Simulation summary

According to DFT (r2SCAN), Al substitution for Co at the Σ11 (113)[1-10] symmetric tilt GB in fluorite CoSi2 (X_Co substitutional at the GB, distance to GB plane 3.6 Å, one X atom per 0.94 nm²) (remark: not checked against measurements) has an energy of the segregated solute minus that of the solute on a substitutional site in bulk CoSi2 of -0.29 eV.